Calculated properties

Calculations on ZnRh5Co4 in P4/mmm, tetragonal with MACE-MPA-0 (machine-learned potential) yield a shear modulus (Hill average) of 97.10 GPa, a Young's modulus (Hill average) of 251.6 GPa, an elastic constant C11 of 363.2 GPa, an elastic constant C12 of 83.61 GPa, an elastic constant C13 of 170.2 GPa and an elastic constant C33 of 269.5 GPa. With r2SCAN, we obtain for HfPbRb2Se4 in P2/m, monoclinic (on the lattice of K2PbHfSe4) a shear modulus (Hill average) of 26.78 GPa, a Young's modulus (Hill average) of 67.98 GPa, a Poisson's ratio (Hill average) of 0.269, a longitudinal speed of sound in a polycrystal of 3.677 km/s and a transverse speed of sound in a polycrystal of 2.066 km/s. Calculations on C6H12CuN2O8 in P-1 with rVV10 yield a shear modulus (Hill average) of 8.44 GPa, a Young's modulus (Hill average) of 22.11 GPa, a largest spin moment on one atom of 0.615 μB and a Poisson's ratio (Hill average) of 0.310. Calculations on Cd4SSe2Te in I-42m, tetragonal with PET-OMat-S (machine-learned potential) yield a shear modulus (Hill average) of 14.91 GPa, a Young's modulus (Hill average) of 40.20 GPa, an elastic constant C11 of 55.80 GPa, an elastic constant C12 of 38.50 GPa, an elastic constant C13 of 38.41 GPa and an elastic constant C33 of 55.19 GPa. With MACE-MPA-0 (machine-learned potential), we obtain for Ni2Nb5 in I4/mmm, tetragonal (on the lattice of Nb5Pd2) a shear modulus (Hill average) of 40.97 GPa, a Young's modulus (Hill average) of 110.6 GPa, an elastic constant C11 of 189.9 GPa, an elastic constant C12 of 97.03 GPa, an elastic constant C13 of 77.23 GPa and an elastic constant C33 of 225.4 GPa. With MACE-MPA-0 (machine-learned potential), we obtain for Pt4Mo in R-3m, rhombohedral a shear modulus (Hill average) of 66.46 GPa, a Young's modulus (Hill average) of 183.3 GPa, an elastic constant C11 of 364.4 GPa, an elastic constant C12 of 220.0 GPa, an elastic constant C13 of 175.5 GPa and an elastic constant C33 of 401.2 GPa. Calculations on YNiAl4Sn2 in R-3m with PET-OMat-S (machine-learned potential) yield a shear modulus (Hill average) of 37.64 GPa, a Young's modulus (Hill average) of 96.15 GPa, an elastic constant C11 of 126.4 GPa, an elastic constant C12 of 46.36 GPa, an elastic constant C13 of 47.00 GPa and an elastic constant C33 of 114.8 GPa. Calculations on PbZnCu2S4 in P-42m, tetragonal with PET-OMAD-S (machine-learned potential) yield a shear modulus (Hill average) of 24.65 GPa, a Young's modulus (Hill average) of 66.07 GPa, an elastic constant C11 of 89.79 GPa, an elastic constant C12 of 58.88 GPa, an elastic constant C13 of 59.26 GPa and an elastic constant C33 of 86.79 GPa.